formula	symmetry	theory	E<sub>form</sub> [eV/atom]
Ba<sub>2</sub>AuO<sub>4</sub>	I4/mmm	r2SCAN meta-GGA	-1.8
RbNaPtP2	Cmcm	r2SCAN meta-GGA	-0.6
AgZn<sub>6</sub>Al<sub>2</sub>	C2/m	r2SCAN meta-GGA	0.0
Ni<sub>8</sub>Pt<sub>2</sub>Sn	C2/m	r2SCAN meta-GGA	-0.1